We ran HISS on a Ga vacancy near the interface of SiO2 on the polar faces of GaN (0.6 Å into the GaN from interface 1, the Ga face, (0001), of GaN against SiO2, at a site bonded to 3 N + 1 O) (remark: one site in one model; shallow levels aren't counted; a nearby site is lower; a lower state of another sort isn't counted; includes a wider rearrangement of the stack) and found that its energetically favoured charge state with EF at the top of the GaN valence band is 4 e and its q(EF = E_CBM), GaN is -3 e.